r²SCAN run on Rb₃ReO₅ (#14) finished: formation energy from the elements = -1.94 eV atom⁻¹
r²SCAN run on GeSiS₄ (#82) finished: rigidity modulus = 19 GPa, Young's modulus of elasticity = 46 GPa
r²SCAN run on Ra2BaNb2O8 (C2/c) finished: formation energy from the elements = -3.11 eV atom⁻¹
r²SCAN run on V₂Mo₃ (#166), (11-26) facet finished: specific surface energy = 3.34 J m-2
r²SCAN run on Sr₂Be₂Al₂O₇ (#166) finished: clamped-ion dielectric permittivity ε(∞) = 2.55
r2SCAN, with independent particles run on Re₃B (#63) finished: film k at 365 nm = 2.99, thin-film refractive index (n) at λ = 365 nm = 3.34
r²SCAN run on tetragonal moly disilicide finished: Λ at κ_cum/κ_L = 0.5 (r2SCAN phonon BTE, 300 K) = 44.4 nm, four-phonon scattering rate of heat-carrying phonons normalized to their total rate at room temperature (Boltzmann equation, r2SCAN functional) = 7.0 %, r2SCAN gain in phonon thermal conductivity at room temperature with all elements monoisotopic = 35.9 %
r²SCAN run on Pb₂Se₅ (#5) finished: optical dielectric constant calculated with r2SCAN = 12.20